At the PBEsol+DMFT level, ordered Hf5.5Zr0.5FeNi in Amm2, #38 shows a calculated band gap of 0.00 eV.